Task: estimate the HISS result for the point defect Nb_Hf in monoclinic HfO2 (P21/c, #14) (net spin 0 μB at charge +1 and 1 μB at charge 0) (remark: such values missed their lab check).
Answer: lattice relaxation energy in charge state +1, starting from the relaxed structure of charge state 0 1.00 eV, dimensionless Huang–Rhys coupling constant S for the defect relaxing in charge state +1 from its charge 0 geometry 16, effective phonon energy ħΩ in charge state +1, along the +1/0 configuration coordinate 59 meV, lattice relaxation energy in charge state 0, starting from the relaxed structure of charge state +1 1.02 eV, dimensionless Huang–Rhys coupling constant S for the defect relaxing in charge state 0 from its charge +1 geometry 16 and effective phonon energy ħΩ in charge state 0, along the +1/0 configuration coordinate 57 meV